Simulation summary

LDA gives a Sn-for-As substitution (Sn(As)) in In2Al2P3As (Fmm2, No. 42) (1/4 substitution) (remark: doubtful) a net spin moment of the cell of 0.244 μB and a largest spin moment on one atom of 0.082 μB.
PBEsol gives the (100) surface of Co2Ag2Cu3 (C2/m) (8.5 Å film) a magnetic moment of 0.51 μB/atom.